Formula  Space group  System  Functional  Remark  Result  lab value
CaPdCd  Pnma  neutral calcium on the cadmium site, 24 atoms/cell  GGA-PBEsol  -  D(E) averaged from about 0.4 eV below to about 0.4 eV above E_F 0.430 states/eV per atom  -
TaW₂SnS₈  -  ultrathin sheet  GGA-PBEsol  -  workfunction 5.81 eV  -
TiSn₂O₆  P4₂/mnm  oxygen-site chlorine (site 2 of 2), 1/24 substitution  GGA-PBEsol  -  ΔE_sub 3.43 eV  -
Ti₆MoCo₅  Cmmm  -  HSE06 hybrid DFT  doubtful: it includes the strain energy of another functional's geometry  ΔE_f -0.12 eV atom⁻¹  -
SnWS₃Se  C2/m  -  r2SCAN+D3(BJ)  -  ΔE_f -0.37 eV atom⁻¹  -
monoclinic wolframite ScNbO₄  -  -  MACE-MPA-0+D3(BJ) (machine-learned potential)  -  V/N 11.8 Å³/atom  -
TiPtS₄  P3̄m1  neutral native platinum interstitial, relative to the pure elements, supercell of 24 atoms  MACE-MPA-0 (machine-learned potential)  doubtful: it includes the strain energy of another functional's geometry  energy of formation 0.49 eV  -
Ba₃V₂O₈  R3̄m  barium-site zirconium (6-fold site), 8.33% Zr-doped  HSE06 hybrid DFT  -  total spin magnetic moment of the cell 2 μB  -
Pd5AuAl6  P2/m  In substituting for Pd (site 2 of 3), 1 in 20  HISS  -  D(E) averaged from about 0.4 eV below to about 0.4 eV above E_F 0.200 states/eV per atom  -
BaSnO₃  R3̄  neutral barium monovacancy, 40 atoms/cell  r2SCAN meta-GGA  -  calculated width of the largest electronic gap close to E_F 3.105 eV; calculated energy gap between occupied and unoccupied states 0.000 eV  undoped BaSnO3 (perovskite, Pm-3m): band gap = 3.1 eV
Ti₃Cr₂Si₃  P6₃/mcm  titanium-site vanadium, 1/12 substitution  HSE06 hybrid DFT  -  D(E) averaged from about 0.4 eV below to about 0.4 eV above E_F 0.452 states/eV per atom  -
UCuAs₂  P4/nmm  copper-site nickel, 1/8 substitution  DFT-LDA  -  D(E) averaged from about 0.4 eV below to about 0.4 eV above E_F 1.630 states/eV per atom; degree of spin polarisation around E_F 71.41 %; total spin magnetic moment of the cell 16.12 μB; maximum local spin moment 1.786 μB  -